DFT results

H_i near Al$_{2}$O$_{3}$/In-terminated InAs(001), 2.0 Å into the InAs from interface 2, the lower cation-terminated (001) face of InAs against Al2O3, bonded to 1 As at charge +1, bonded to 1 In at charge -1 | HISS (remark: one site in one model; shallow levels aren't counted; includes a wider rearrangement of the stack) | stable charge from the valence band maximum to the conduction band minimum of InAs 1 e